Task: estimate the r2SCAN+rVV10 result for O-adsorbed Al(111) (θ = 21.8 O/nm², initially adsorbate-free surface) (0.83 nm^2 surface supercell) (remark: a rebuilt layer, which a real surface needn't reach; from a provisional projection).
Answer: mean O-Al ICOHP for added oxygen bonded to 3 Al -5.73 eV and ⟨ICOBI⟩(O–Al), added O, CN_Al = 3 0.52